NiAs-type niobium monosulfide by PBEsol with the coupling to phonons => γ 7.60 mJ/(mol K²)
NaAu₄Hg (space group F-43m, #216) by PBEsol with the coupling to phonons => γ 4.32 mJ/(mol K²)
Mg₂HfTl (space group P4/mmm, #123) by PBEsol with the coupling to phonons => γ 5.39 mJ/(mol K²)
CaCuSi (space group P-6m2, #187) by PBEsol with the coupling to phonons => γ 5.27 mJ/(mol K²)